Simulation summary

* RuCu2Al6 (P-3m1), (10-11) surface, 9.9 Å thick: r²SCAN average nearest-neighbor distance ⟨d_NN⟩ 2.439 angstrom, distance between the top and bottom atomic planes of the slab 9.047 angstrom, min. internuclear distance 2.376 angstrom
* Ru2AuAl3 (P4/mmm), (110) surface, 6.5 Å thick: r2SCAN+SOC workfunction 4.8 eV
* LaAlGe2, (001) surface slab, approximately 7 Å thick, indexed in the unit cell of the ordered structure: vdW-DF-C09 N(E) within ~0.2 eV of E_F 0.346 states/eV per atom
* Pd5Te (C2/m): MS-B86bl (remark: doubtful: it includes the strain energy of another functional's geometry) ΔH_f -0.2 eV/atom
* Mg3Cd3STe5 (P3m1), neutral interstitial Cd (Cd(i)), 48-atom host supercell: RS-DDH calculated widest gap in the density of states around E_F 1.157 eV, calculated HOMO-LUMO energy gap ΔE_HL 1.157 eV
* K2PdTe2 (Immm), (100) surface, 12.0 Å thick: r²SCAN average nearest-neighbor distance ⟨d_NN⟩ 2.939 angstrom, distance between the top and bottom atomic planes of the slab 10.25 angstrom, min. internuclear distance 2.531 angstrom
* Hg2SeTe (I-42m): LDA calculated band gap E_g 0.0 eV
* Ba2BiNbO6 (R3), neutral Ba vacancy (V(Ba)) (site 1 of 2), 30-atom supercell, referenced to the pure elements: MACE-MPA-0 (machine-learned potential) E_f 5.2 eV
* Co2ZnSi (P4/mmm), (110) surface, 7.6 Å thick: r²SCAN average nearest-neighbor distance ⟨d_NN⟩ 2.339 angstrom, distance between the top and bottom atomic planes of the slab 5.920 angstrom, min. internuclear distance 2.259 angstrom
* CaLa5Au6 (Immm): PBEsol elastic Debye temperature θ_D 161.8 K
* MoInO4 (P2_1/c), (001) surface, 3.6 Å thick: HSE06 E_vac − E_CBM 3.9 eV
* rock-salt AlN: DSH calculated widest gap in the density of states around E_F 6.597 eV, calculated HOMO-LUMO energy gap ΔE_HL 6.597 eV; vs experimental value: AlN (wurtzite, P63mc): band gap = 6.2 eV (300 K, direct)
* Rh8Ni (I4/mmm), (110) surface, 22.5 Å thick: HSE03 (remark: doubtful: it includes the strain energy of another functional's geometry) surface energy γ 2.5 J m⁻²
* CaAlAsO (P6_3mc): LDA (remark: doubtful: it includes the strain energy of another functional's geometry) ΔH_f -2.0 eV/atom
* KLi2AcBi2 (P-3m1), (11-20) surface, 4.9 Å thick: r²SCAN surface energy γ 0.5 J m⁻²
* Rb4Hg2O (C2/m), (110) surface, 8.2 Å thick: HSE06 N(E) within ~0.2 eV of E_F 0.401 states/eV per atom
* CaAuAl2 (Cmcm): PBEsol elastic Debye temperature θ_D 336.7 K
* SrCaGa4O8 (Imm2), neutral F interstitial (F(i)), 28-atom supercell, referenced to the pure elements: SevenNet-l3i5+D3(BJ) (machine-learned potential) E_f -1.4 eV
* PdAuBi6 (R-3), neutral antisite Bi on the Au sublattice (Bi(Au)), 32-atom supercell, referenced to the pure elements: PBEsol (remark: doubtful) E_f 0.8 eV
* Ca2PN3 (Cmce), (001) surface, 5.6 Å thick: r2SCAN+D3(BJ) E_vac − E_CBM 1.5 eV
* La2Pt4Zn3Al (P-4m2): r2SCAN+SOC N(E) within ~0.4 eV of E_F 0.543 states/eV per atom
* Ge3Te4 (R-3m): rVV10 average volume per atom 29 Å³/atom
* CsCrTe2 (R3m), neutral Cs vacancy (V(Cs)), 28-atom host supercell: r²SCAN M_tot per cell 20 μ_B, largest local spin magnetic moment μ_spin 3.425 μ_B
* Ca3Cu3Zn8 (C2/m), Ga substituting for Zn (5-fold site), 1 in 16: r²SCAN a 13.26 angstrom, unit-cell edge length b 9.093 angstrom, c-axis length 4.280 angstrom, avg. dopant–NN distance (5 neighbors) 2.614 angstrom, change in average atomic volume 0.038 %
* Ti3PtO (I4/mcm), Zr replacing Ti (Zr(Ti)) (15-fold site), Zr doping level: 16.7%: r²SCAN a 5.837 angstrom, avg. dopant–NN distance (2 neighbors) 2.201 angstrom, change in average atomic volume 4.346 %
* K2SBrCl5 (I4mm): r²SCAN average volume per atom 26 Å³/atom
* LaAg3Al (I4mm), Ge substituting for Al, 1 in 5: r²SCAN N(E) within ~0.4 eV of E_F 0.601 states/eV per atom
* Cs2PbSn2Te4 (C2/m), (010) surface, 4.4 Å thick: r²SCAN valence band maximum below the vacuum level 4.6 eV
* V12AuGa3 (Pmmm), neutral Ga vacancy (Vac(Ga)) (site 2 of 2), 32-atom supercell, referenced to the pure elements: r2SCAN+SOC (remark: doubtful: it includes the strain energy of another functional's geometry) E_f 4.0 eV
* Co3PtNi2 (P3m1), (11-20) surface, 5.1 Å thick: HSE06 (remark: doubtful: the run may have ended in a false, metastable or unconverged electronic or spin state) workfunction 4.3 eV
* Si8C2Sn5Ge (Amm2): LDA (remark: doubtful: it includes the strain energy of another functional's geometry) mixing energy relative to Si4CGe3 and Si4CSn3 in the Pmm2 structure 27.75 meV atom⁻¹
* FrCuAs (C2/m), (010) surface, 8.3 Å film: r2SCAN+D3(BJ)-ATM+SOC (remark: doubtful: it includes the strain energy of another functional's geometry) surface energy γ 0.7 J m⁻²